formula & symmetry & system & method & remark & computed VBM–CBM gap [eV] & experiment \\
\hline
CsSi & #121 & - & HSE & - & 1.80 & - \\
GaZr2N & #194 & - & r2SCAN+rVV10 & - & 0.00 & - \\
B15C24N13 & #174 & - & r²SCAN & - & 0.63 & - \\
V3NiO9 & #2 & - & HSE & - & 2.32 & - \\
Al2Si4O10(O2) & P-1 & - & r2SCAN+rVV10 & - & 3.86 & - \\
Ba10Au3I17 & P21/m & - & HSE & - & 2.10 & - \\
Si2As2H7 & P-1 & - & DD-RSH-CAM with spin-orbit coupling & - & 4.21 & - \\
Nd5LiS8 & #82 & - & GW (G0W0 from r2SCAN) & 4f levels left out & 3.18 & - \\
Cs12O3Te2 & #11 & - & r2SCAN+rVV10 & - & 0.00 & - \\
AlTc2Ge3 & #38 & - & r²SCAN & - & 0.00 & - \\
Mg3Pd2 & P4/mbm & - & r²SCAN & - & 0.00 & - \\
InLaTe & #129 & spin polarization neglected & r2SCAN+rVV10 & - & 0.00 & - \\
Zn4Mg2TlLiS8 & #111 & start: r²SCAN & GW (G0W0 from r2SCAN) & - & 3.23 & - \\
La2HfSi2O8F2 & P-1 & - & PBE0 & - & 7.58 & - \\
BeSiAs2 & #33 & - & HSE & - & 1.54 & - \\
W3TeSe5 & Cmc21 & - & HSE & - & 1.36 & - \\
GaZnMgBr7 & #9 & - & HSE & - & 4.01 & - \\
GaInZnP4H4 & #82 & start: r²SCAN & GW (G0W0 from r2SCAN) & - & 3.14 & - \\
ThS & Fm-3m & - & r2SCAN+rVV10 & - & 0.00 & band gap 0 eV (a metal, no gap) \\
Rb17Na6InAl8F48 & Fm-3m & - & HSE & - & 4.92 & - \\
Ta2RbSbO8 & #13 & - & HSE & - & 4.28 & - \\
AgAu2NbTe4 & P-42m & - & HSE06 with spin-orbit coupling & - & 1.37 & - \\
K3Na3LiAl3Ge2O12 & P1 & - & HSE & - & 4.70 & - \\
Mg4BiSe2I & #82 & - & HSE & - & 1.94 & - \\